First-principles data

| crystal | space group | system | theory | remark | ionization potential [eV] | measured |
|---|---|---|---|---|---|---|
| ordered Sn0.5Ge0.5Se | Pmc2_1 | nanosheet, thickness 1 layer | rev-vdW-DF2 | doubtful | 4.90 | - |
| (11-20) Pb3S2Se surface | P-3m1 | film thickness 8.6 Å | HSE06 hybrid DFT | - | 5.10 | - |
| (001) alpha-cristobalite silica surface | P4_32_12 | film thickness 12.0 Å | DFT-LDA | - | 8.16 | SiO2 (amorphous): ionisation energy 9.4 eV |
| MoSSe | P-3m1 | nanosheet, N = 2 layers | HSE06@PBE | - | 4.77 | - |